Computed values

Task: estimate the rev-vdW-DF2 result for the reaction Ru(C6H6)(chd)* → Ru(chd)* + C6H6* on Al-terminated RuAl(100) precovered with 1.2 chd per nm² (1.61 nm² cell, chd: 1,3-cyclohexadiene) (remark: DFT didn't follow the whole path).
Answer: transition-state Ru–C bond length for the bond being broken 3.31 Å, abs(ν_imag) at the TS, rigid slab 31 cm⁻¹, net atomic Bader charges summed over the adsorbate in the transition state -1.76 e and zero-point energy correction to the forward activation energy -0.08 eV

Q: What does rev-vdW-DF2 give for the reaction Ru(CH2CHCHCH2)(PhEt)* → Ru(CH2CHCHCH2)* + PhEt* on Ru(0001) precovered with 0.6 PhEt per nm² (1.59 nm² cell, PhEt: ethylbenzene)?
A: The transition-state Ru–C bond length for the bond being broken is 2.90 Å, the abs(ν_imag) at the TS, rigid slab is 30 cm⁻¹ and the zero-point energy correction to the forward activation energy is -0.01 eV.

Task: estimate the rev-vdW-DF2 result for the reaction RuCl2(CO)3* → RuCl2(CO)2* + CO* on Ru/Si-terminated CsCl-type RuSi(110) precovered with 5.1 Cl per nm² (lateral cell area: 0.97 nm²) (remark: the saddle has no imaginary mode on a rigid slab; the layer rearranges into a higher form than its reference, and a lower one may exist).
Answer: transition-state Ru–C bond length for the bond being broken 3.01 Å, net atomic Bader charges summed over the adsorbate in the transition state -0.59 e and zero-point energy correction to the forward activation energy 0.00 eV